Computed values

When initially bare Rh(111), after adsorbing 12.1 Cl per nm² (0.75 nm² cell) is calculated with r²SCAN+rVV10 (remark: a rebuilt layer, which a real surface needn't reach; from a provisional projection; r2SCAN+rVV10's magnetism here may be an artefact), the baseline mean ICOHP per surviving Rh–Rh back bond, prior to modification, surface Rh that goes on to bond 1 added Cl is -1.27 eV and the avg. ICOHP (Rh–Rh back bonds, intact), after modification, surface Rh bound to 1 added Cl is -1.22 eV.